Calculated properties

We ran DFT-PBEsol on Ni3Ag2SbO8 (R-3m) (at 8 GPa) and found that its density of states within about 0.4 eV of the Fermi energy is 0.428 states/eV per atom, its spin polarization ratio near the Fermi energy is 70.04 % and its largest local magnetic moment (spin contribution) is 0.755 Bohr magnetons.

We ran rSCAN on Al16Hf3Sr3 (C2/m) (-3% biaxial strain in the (001) plane) and found that its density of states within about 0.4 eV of the Fermi energy is 0.333 states/eV per atom.

When ReTaSi (Ima2) (+1.5% biaxial strain in the (100) plane) is calculated with vdW-DF-cx, the density of states within about 0.4 eV of the Fermi energy is 0.491 states/eV per atom.

When BiFe (Cmcm) is calculated with DFT-PBE (remark: not the ground state), the density of states within about 0.4 eV of the Fermi energy is 1.122 states/eV per atom and the largest local magnetic moment (spin contribution) is 2.076 Bohr magnetons.